Task: estimate the r²SCAN result for potassium at the zinc position in zinc-blende ZnS (No. 216).
Answer: Bader charge on K for defect charge state q = +1 0.79 e and Bader charge on K for defect charge state q = -1 0.75 e

Q: What does r²SCAN give for an interstitial K atom (K_i) in rhombohedral yttrium oxyfluoride (R-3m) (remark: this charge state isn't settled; may be far off, from a poor partition)?
A: The Bader charge on K for defect charge state q = +1 is 0.77 e, the Bader charge on K for defect charge state q = -2 is 0.75 e and the Bader charge on K for defect charge state q = -3 is 0.74 e.